| crystal | system | method | remark | result |
|---|---|---|---|---|
| α-SiO2(0001) (quartz) with 9.7 geminal Si–OH groups per nm² | surface O atom (bonded to H and Si, and to In of the adsorbate; donating an H bond to O; 0.2 Å below the adsorbate-free surface's top heavy atom) beside intact adsorbed InMe3, at a coverage of 0.70/nm² | r2SCAN+rVV10 | - | bond length O-H 0.99 Å; bond length O-Si 1.63 Å; bond length O-In (to the adsorbate) 2.42 Å; hydrogen-bond length from H to its acceptor (donated to O) 1.69 Å |
| amorphous Al2O3 with 7.2 OH groups/nm² | surface O atom (bonded to H and 2 Al; donating an H bond to Cl; 2.4 Å below the adsorbate-free surface's top heavy atom) beside reacted SiMe3Cl (split into C3H9Si (on O) and Cl (with no bond to the surface)), at a coverage of 0.90/nm² | r2SCAN+rVV10 | one small patch, and a learned potential made the glass; the surface is metastable, as it has a lower form; other products may be lower | bond length O-H 0.99 Å; shortest bond length O-Al 1.78 Å; longest bond length O-Al 1.80 Å; hydrogen-bond length from H to its acceptor (donated to Cl) 2.04 Å |
| clean monoclinic HfO2(-111) slab | surface O atom (bonded to H and 2 Hf; 0.1 Å above the adsorbate-free surface's top heavy atom) beside reacted H2S (split into SH (on Hf) and H (on O)), at a coverage of 0.76/nm² | r2SCAN+rVV10 | other products may be lower | bond length O-H 0.96 Å; shortest bond length O-Hf 2.15 Å; longest bond length O-Hf 2.18 Å |